Computed values

the gas-phase ligand exchange HfCl4 + Ga(CH3)3 → Hf(CH3)Cl3 + Ga(CH3)2Cl
functional: ωB97X-D3(BJ)
r(Hf–Cl) of the reacting bond in the first reactant: 2.31 Å
Mayer bond order of the reacting Hf-Cl bond in the first reactant: 1.17
Hf partial charge in the first reactant (Hirshfeld scheme): 0.66 e
bond distance d(Ga–C) (reactant 2, reacting bond): 1.97 Å
Mayer bond order (MBO) of the reactive Ga–C bond in the second reactant: 1.03
Ga Hirshfeld charge (reactant 2): 0.52 e

gas-phase ligand exchange Hf(N(CH3)2)3Cp + AlCl3 → Hf(N(CH3)2)2CpCl + Al(N(CH3)2)Cl2
functional: ωB97X-D3(BJ)
length of the newly formed Hf–Cl bond in the first product: 2.41 Å
Mayer bond order of the first product's new hafnium–chlorine bond: 1.01
Hirshfeld stockholder charge on the first product's hafnium atom: 0.58 e
Al-N distance (new bond, second product): 1.75 Å
MBO of the newly formed Al–N bond in product 2: 1.25
Hirshfeld charge on Al in the second product: 0.55 e

reactant complex of the gas-phase reaction HfCp2Cl2 + Si(OSiH3)3 → HfCp2Cl + SiCl(OSiH3)3, doublet; second reactant: a molecular model of an E′ centre, which is a threefold Si with an unpaired electron; surface modeled: silica
functional: ωB97X-D3(BJ)
Hf-Cl bond length (bond that breaks during the reaction): 2.48 Å
Mayer bond order of the Hf–Cl bond broken in the reaction: 0.83
Si–Cl distance (bond formed in the reaction): 2.95 Å
Mayer bond order of the Si–Cl bond formed in the reaction: 0.12